Simulation summary

With HSE06 ΔSCF on r2SCAN+rVV10 geometries, we obtain for a surface O atom (bonded to 2 Zn, and to W of the adsorbate; level with the adsorbate-free surface's top heavy atom) beside the adsorbed product of the step WF5* → WF4* + F* (earlier: WF6 dissociates at its bond to F) on ZnO(10-10) (wurtzite, clean surface) (surface coverage 0.75 nm⁻²) (remark: its lab check passed, but had no case like this; the product may have lower forms; less sure, as electrons probably drifted into a level that the hole pulls down) an O 1s BE (vs. E_vac of the adsorbate-free surface, one-point calibration to experiment) of 536.59 eV and an O 1s core-level shift with respect to the substrate line of 1.22 eV.
With RPBE on rescaled r2SCAN geometries, we obtain for the bound P–vacancy pair, with the vacancy on the Si site, in orthorhombic titanium monosilicide (space group Pnma) (P with 2 Si and 7 Ti neighbors, incl. Si vacancy formation, μ_P from PH3 with H2 as product, μ_Si from pure Si) (remark: not checked against measurements) a solution energy E_sol excluding zero-point energy of -0.22 eV and a dissolution energy with r2SCAN zero-point correction of -0.39 eV.